First-principles data

Si, Zr interstitial defect, charge 0, spin 1, about C3v symmetry, nucleus: Si with 4 Si at 2.31 to 2.47 Å and 1 Zr at 2.53 Å, 2.53 Å from the atom with the most spin, mean of 3 alike by PBEsol on HSE06 geometries (remark: the ground state is unsure; not fully relaxed) -> atomic spin population (Voronoi partitioning) 0.050 electrons